Computed values

We ran DFT (r2SCAN) on In_i point defect near the interface of a-Al2O3 on a-InGa3Zn2O8 (5.7 Å into the amorphous InGa3Zn2O8 from interface 2, bonded to 6 O at charge +3, bonded to 1 In + 3 O at charge +1) (remark: one site in one model; shallow levels aren't counted) and found that its thermodynamically stable charge state for all Fermi levels in the gap of amorphous InGa3Zn2O8 is 3 e.